r²SCAN predicts that Al3NAs2 (space group I-4m2) (+0.75% uniaxial strain along [110]) has a calculated lowest direct band-gap energy E_dir of 0.700 eV.
r²SCAN predicts that AgInCl4 (space group I-4) (at 3 GPa) (remark: without LO-TO splitting) has a highest optical phonon frequency at Γ of 326 1/cm.
HSE06 gives BaSiF6 (barium hexafluorosilicate) (space group R-3m) (+3% uniaxial strain along [0001]) a calculated energy gap of 9.86 eV.
r²SCAN+D3(BJ)-ATM predicts that Li5PS (space group P4/mmm) (+0.8% uniaxial strain along [001]) has a lowest Γ-point phonon frequency excluding acoustic modes (imaginary reported as negative) of 173.5 1/cm, an average high-frequency dielectric constant of 5.192, a zero-frequency electronic refractive index (directional average) of 2.279 and a double refraction (ne − no) of -0.011.